Re3N in P-6m2; DFT (r2SCAN); volume 12.2 Å³/atom
La19Ni11O40 in P1; r2SCAN+U; volume 13.5 Å³/atom
Zn8Ga4TaSb3N16 in P1; DFT (r2SCAN); volume 12.4 Å³/atom
K2Ni7O14 in P-1; r2SCAN+U; volume 13.3 Å³/atom